DFT results

rev-vdW-DF2 predicts that the reaction Ir(EtCp)(CO)2* + H* → Ir(CO)2* + EtCpH* on Ir(111) (EtCpH: 1-ethylcyclopentadiene) (remark: the saddle is only one stage's, and another may be higher; DFT didn't follow the whole path) has an iridium-carbon distance in the activated complex (bond being broken) of 2.31 Å, a carbon-hydrogen distance in the activated complex (bond being formed) of 1.13 Å, an imaginary frequency of the transition state (magnitude, rigid slab) of 130 1/cm, a q_Bader(ads) at the TS of -0.32 e and a zero-point vibrational energy correction to the forward reaction barrier of 0.02 eV.